Compound  Method  Valence band offset Ev(ZnGeP2) − Ev(KBr) [eV]  Conduction band offset Ec(ZnGeP2) − Ec(KBr) [eV]
ZnGeP2(100) on a KBr(100) substrate, coincidence cell 2  r²SCAN+rVV10 with HSE06 band edges  1.33  -2.32